At the DFT (PBEsol) level, the Ca-Ir-Al compound CaIrAl3 in I4mm shows a volume of 19 Å³/atom.